DFT results

| Crystal | Symmetry | System | Theory | Result |
|---|---|---|---|---|
| MnCoSb4 | P2/m | substitutional Fe impurity at the Co site (Fe(Co)), 1/4 substitution | DFT (PBE) | mean density of states in a window of roughly ±0.4 eV centred on EF 0.553 states/eV per atom; DOS spin polarization near EF -39.59 %; net spin magnetisation per cell 9.152 μ_B; maximum site-projected spin moment 2.372 μ_B |
| Pt2CdZn | P4/mmm | - | DFT-LDA | mean density of states in a window of roughly ±0.2 eV centred on EF 0.218 states/eV per atom; average Fermi velocity 10.97 10⁵ m/s |
| NiBr2 | R-3m | two-dimensional structure, 1 layer thick | DFT-LDA | cleavage energy Ecl 0.23 J m-2 |
| WGe2 (100) surface | I4/mmm | 5.0 Å slab | DFT (PBE) | mean density of states in a window of roughly ±0.2 eV centred on EF 0.507 states/eV per atom |